Simulation summary

Calculations on an ordered monolayer of the carboxylic acid C11H5F17O2 (R-COOH → RCOO* + ½ H2, R = 1H,1H,2H,2H-perfluorodecyl) on unmodified tungsten (110) with optB88-vdW on rev-vdW-DF2 geometries (remark: this kind of calculation missed its lab check; at one density or more, a carboxylate has bent over, and binds through its carbon too) yield a grafting density σ with minimum energy per molecule (σ = 2.36, 2.83 or 3.54) of 2.83 molecules/nm². With rev-vdW-DF2//r2SCAN+rVV10, we obtain for 3-hexyne adsorbed on bare α-MoO3(010) (intact molecule, surface coverage 0.77 nm^-2) (remark: electrons probably enter the slab's conduction band, so it's sensitive to the cell and method; a bond of the surface opens) an adsorption energy, defined as E(adsorbate/surface) − E(surface) − E(free adsorbate) of -1.24 eV. With PBE0-D3(BJ)/SMD//B3LYP-D4, we obtain for Ge–O bond cleavage in GeF3-OSiH3 (a cluster model of SiGe oxide) by aqueous OH⁻ (3 extra explicit H2O, [etchant] = 1 M, associative pathway) (remark: this method missed its lab check; rough, as its top isn't a saddle) an effective activation Gibbs energy at 25 °C (maximum rise above the lowest preceding minimum, reactants included) of 40.5 kJ mol⁻¹ and a log10 of the per-bond transition state theory rate in s⁻¹ at 25 °C in 1 M etchant of 5.7. Calculations on a C3≡Si• dangling bond near the SiO2/4H-SiC(11-20) interface (0.8 Å into the 4H-SiC from interface 1, total charge 0, reaction: Si• + H2 → Si-H + H) with hybrid DFT (HSE06) (remark: one path at one site in one model; this method missed its lab check) yield an IS energy referenced to the separated reactants, neutral dangling bond and gas-phase H2 of 0.12 eV, an apparent activation energy relative to the separated neutral dangling bond and gas-phase H2 of 0.81 eV, a FS energy referenced to the separated reactants, neutral dangling bond and gas-phase H2 of 0.74 eV and a reaction energy from isolated reactants to isolated products of 0.66 eV.